First-principles data

According to hybrid DFT (HSE06), BaZnOS(100) (Pca2₁) (slab thickness = 12.5 Å) has a mean nearest-neighbour (NN) spacing of 2.193 angstrom, a separation of the film's two opposite outermost atomic planes of 10.15 angstrom and a shortest nearest-neighbor distance of 1.872 angstrom.
At the hybrid DFT (HSE06) level, a (001)-oriented film of Au₃Ga₂Al (~10 Å thick ({001} of the parent tetragonal lattice), outermost Au replaced by Pt) shows an electronic density of states near the Fermi level (within about 0.2 eV) of 0.280 states/eV per atom.
According to DFT (r2SCAN), Ta₂TiO₆(001) (P4₂/mnm) (slab thickness = 17.8 Å) has an electronic density of states near the Fermi level (within about 0.2 eV) of 0.239 states/eV per atom, a spin polarisation of the electronic states near the Fermi level of 78.23 % and a largest single-site spin moment (m_max) of 0.801 μB.
According to HISS, Hf₃Ti₂TaN₆(010) (C2/m) (slab thickness = 4.7 Å) has a workfunction of 3.20 eV.
At the DFT-PBEsol level, a neutral Cu vacancy in Y2Rh3Cu (R-3m) (24-atom cell) shows an electronic density of states near the Fermi level (within about 0.4 eV) of 0.823 states/eV per atom.
At the HISS level, a neutral Te vacancy (site 1 of 3) in Mo2Re2S5Te3 (Pm) (48-atom cell) (remark: doubtful: the cells may differ in a second way, such as a distortion that only some of them made, so their differences needn't come from the stated change) shows an electronic density of states near the Fermi level (within about 0.4 eV) of 0.158 states/eV per atom.
At the hybrid DFT (HSE06) level, CaScSe₂(100) (P4/nmm) (slab thickness = 6.0 Å) (remark: doubtful: it includes the strain energy of another functional's geometry) shows a γ_surf of 0.82 J/m².
At the DFT-PBEsol level, Ag₂CuSnTe₄(100) (I-42m) (slab thickness = 12.2 Å) shows a γ_surf of 0.48 J/m².